We ran PET-MAD-S 1.6 (machine-learned potential) on Li₄AgCu (Amm2, #38) (remark: doubtful: the cell and its end members may not have kept one structure) and found that its formation energy referenced to the Amm2 phases of Ag₅Cu and Li₅Cu is -92.54 meV per atom.